Simulation summary

Compound, Space group, System, Method, Result
YVOSe2, C2/m, ferromagnetically ordered, BEEF-vdW, magnetization M 0.40 μB per atom
VIr2Co, Pmmn, -, WC, density of states N(E) averaged over approximately EF ± 0.2 eV 0.832 states/eV per atom
NiAs-type MgS, -, -, HSE06, calculated band gap Eg 4.45 eV
Pd3Ni13, P-6m2, under 2.5 GPa, PBEsol, density of states N(E) averaged over approximately EF ± 0.4 eV 1.561 states/eV per atom; spin polarization near the Fermi level -62.88 %; highest spin magnetic moment among all atomic sites 0.711 μB
Ta3Os, Pm-3n, +0.75% [110] uniaxial strain, r2SCAN, average volume per atom 17.1 Å3/atom
TaZn3, I4/mmm, -, HSEsol, lowest q = 0 optical phonon frequency ν_opt (minus sign if imaginary) 83.07 cm-1
BaTaRhO6, P312, -, PBEsol, C44 32.17 GPa; highest spin magnetic moment among all atomic sites 1.039 μB; νH 0.338; polycrystalline P-wave velocity 4.731 km/s; transverse elastic wave velocity in the polycrystal 2.342 km/s; θD from the mean sound velocity 316.3 K
Nb2Ru3IrCo2, Pmm2, at 15 GPa, LDA, calculated band gap Eg 0.00 eV